Calculated properties

1. Cd₂MgCl₆ in C2/m, monoclinic: r2SCAN+D3(BJ) ΔEf -1.7 eV per atom
2. NiAs-type titanium(II) sulfide, substitutional bromine impurity at the sulfur site (Br_S), 1 in every 18 substituted: r2SCAN substitution energy 2.2 eV
3. IrFeCaP₂ (100) surface in I-4m2, tetragonal, d_slab = 3.9 Å: LDA (remark: doubtful: the cells may differ in a second way, such as a distortion that only some of them made, so their differences needn't come from the stated change) total magnetic moment per atom 0.4 Bohr magnetons per atom
4. Na₅AsO₄Te in P4/nmm, tetragonal: PBEsol me* 0.33 m_0
5. InCoIrSc in F-43m, cubic: PBEsol (remark: without LO-TO splitting) highest optical phonon frequency at Γ 254 1/cm
6. SnPb₃SeTe₃ in R3m, rhombohedral: r2SCAN (remark: doubtful: the cell may not be fully relaxed) unit-cell edge length c 44.38 Å
7. ordered InP₀.₈₇₅As₀.₁₂₅ in Pmmm, orthorhombic, neutral indium monovacancy (V_In) (site 3 of 4), relative to the pure elements, supercell of 32 atoms: HSE06 (remark: doubtful: it includes the strain energy of another functional's geometry) E_form 2.5 eV
8. HgCu₂GeSe₂Te₂ (110) surface in Fmm2, orthorhombic, d_slab = 6.0 Å: r2SCAN+SOC E_vac − E_CBM 4.6 eV
9. In4SbSe3 in I4/mmm: r2SCAN-L theoretical electronic band gap 0.0 eV
10. CuBa₂O₃ in Immm, orthorhombic, substitutional ruthenium impurity at the copper site (Ru_Cu), 1 in every 5 substituted: PBEsol substitution energy 0.2 eV
11. Ag2CdSiSe2Te2 in Fmm2: SevenNet-0 (machine-learned potential) bulk modulus B 42 GPa
12. Zn₄Sr₂Ba (100) surface in Immm, orthorhombic, d_slab = 11.0 Å: HSE06 near-Fermi-level density of states (DOS, window half-width ≈ 0.2 eV) 0.798 states/eV per atom
13. InSc₂N₃ (100) surface in P4/nmm, tetragonal, d_slab = 9.6 Å: HSE06 theoretical electronic band gap 0.8 eV
14. Au₈Ti in I4/mmm, tetragonal, substitutional copper impurity at the gold site (Cu_Au) (next to 11 Au and 1 Ti), 1 in every 24 substituted: r2SCAN+SOC near-Fermi-level density of states (DOS, window half-width ≈ 0.4 eV) 0.631 states/eV per atom
15. Pt₃B in P222₁, orthorhombic, substitutional nitrogen impurity at the boron site (N_B), 1 in every 8 substituted: HSE06 near-Fermi-level density of states (DOS, window half-width ≈ 0.4 eV) 0.335 states/eV per atom
16. TiSc₄As₅, (100)-oriented film, around 8 Å thick, {310} surface in the parent cubic setting, substitutional Lu on the outermost Sc sites: PBEsol work function 4.0 eV